{"compound": "H_i in a-In-Sn-O (In:Sn = 5:1)", "system": "155-atom model no. 1", "method": "r2SCAN meta-GGA", "remark": "a learned potential made the glass; the activation energy is too high, to judge by measurements on In-Ga-Zn oxides", "percolation barrier for migration, referenced to the deepest site, charge +1 [eV]": 1.28}
{"compound": "interstitial H in amorphous In-Ga-Sn-Zn oxide (In:Ga:Sn:Zn = 2:1:1:2)", "system": "145-atom sample no. 4", "method": "HSE06 hybrid DFT", "remark": "a learned potential made the glass; the activation energy is too high, to judge by measurements on In-Ga-Zn oxides", "percolation barrier for migration, referenced to the deepest site, charge +1 [eV]": 1.37}